DFT results

crystal & space group & method & remark & energy relative to the I41/amd ordering [meV/atom] \\
\hline
orthorhombic LiSbSe₂ & Pmmn, #59 & LDA & doubtful: it includes the strain energy of another functional's geometry & 9.514 \\